First-principles data

Task: estimate the the Bethe-Salpeter equation (on r²SCAN's bands) result for S2O5 in P-1 (gap: G0W0).
Answer: binding energy of the lowest singlet exciton by the Bethe-Salpeter equation 2.764 eV, height of the first bright exciton above the lowest singlet 7 meV, total oscillator strength of the first bright exciton 1.59 per nm³, best-polarised oscillator strength of the first bright exciton 4.8 per nm³ and height of the lowest singlet exciton above the lowest triplet 1096.1 meV

Task: estimate the the Bethe-Salpeter equation (on r²SCAN's bands) result for SbOF in Pbcm.
Answer: binding energy of the lowest singlet exciton by the Bethe-Salpeter equation 0.670 eV, height of the first bright exciton above the lowest singlet 316 meV and height of the lowest singlet exciton above the lowest triplet 561.2 meV